1. Ag3Cu3Sn2 [Pmm2], -3% biaxial strain in the (001) plane: DFT (PBEsol) longest distance from Ag to its first shell of neighbours 3.173 Å, strain normal to the (001) plane 4.970 %
2. AgAu2 [Cmcm, #63]: DFT (PBE) longest distance from Ag to its first shell of neighbours 2.945 Å
3. AgIn2Sn2 [Fmm2, #42], under an applied pressure of 4 GPa: DFT (PBEsol) longest distance from Ag to its first shell of neighbours 3.494 Å, change in volume -5.913 %
4. AgAlMo2O8 [P2, #3], ε_biax = -3% in the (001) plane: DFT (PBE) longest distance from Ag to its first shell of neighbours 2.295 Å, strain normal to the (001) plane 2.543 %
5. Ag3Cu3In2 [Pmm2, #25], +1% axial strain in the [100] direction: DFT (PBEsol) longest distance from Ag to its first shell of neighbours 3.177 Å, mean transverse strain -0.715 %
6. Ag3Cu3Bi2 [Pmm2], -3% biaxial strain in the (001) plane: DFT (PBE) longest distance from Ag to its first shell of neighbours 3.465 Å, strain normal to the (001) plane 4.789 %
7. AgCu5NiPt [Pmm2, #25]: DFT (PBEsol) longest distance from Ag to its first shell of neighbours 2.743 Å
8. Ag6ZnSn [Pmm2], +2.4% biaxial strain in the (100) plane: DFT (PBEsol) longest distance from Ag to its first shell of neighbours 3.121 Å, strain normal to the (100) plane -2.256 %
9. AgAl [Cmmm], at 5 GPa: r2SCAN meta-GGA longest distance from Ag to its first shell of neighbours 2.858 Å, change in volume -4.540 %
10. AgAl2Cu [Pmm2, #25]: r2SCAN meta-GGA longest distance from Ag to its first shell of neighbours 2.864 Å
11. AgCu3Ni2Sn2 [Pmm2, #25], +0.75% axial strain in the [100] direction: r2SCAN meta-GGA longest distance from Ag to its first shell of neighbours 2.855 Å, mean transverse strain -0.295 %
12. Ag2CuSn [Pm, #6], +1.6% axial strain in the [010] direction: DFT (PBE) longest distance from Ag to its first shell of neighbours 3.237 Å, mean transverse strain -0.634 %
13. Co3Ag [Pmmm], -3% biaxial strain in the (001) plane: DFT (PBEsol) longest distance from Ag to its first shell of neighbours 2.803 Å, strain normal to the (001) plane 4.462 %
14. Ag5CuSn2 [Pmm2, #25], ε_biax = -3% in the (100) plane: DFT (PBE) longest distance from Ag to its first shell of neighbours 3.018 Å, strain normal to the (100) plane 3.702 %
15. beta-Ag2Te [P21/c], -3% biaxial strain in the (010) plane: DFT (PBEsol) longest distance from Ag to its first shell of neighbours 3.148 Å, strain normal to the (010) plane 3.778 %
16. AgGeLiO3 [Pmm2, #25], +1% axial strain in the [001] direction: DFT (PBE) longest distance from Ag to its first shell of neighbours 2.509 Å, mean transverse strain -0.179 %